First-principles data

When a two-dimensional structure of ZnSnI₂Br₄ is calculated with PBEsol, the electron affinity is 5.0 eV.